RPBE+U run on strontium zirconium titanium oxide Sr2ZrTiO6 (P4/mbm, #127) (remark: doubtful: it includes the strain energy of another functional's geometry) finished: energy relative to the I4/m order = 4.710 meV/atom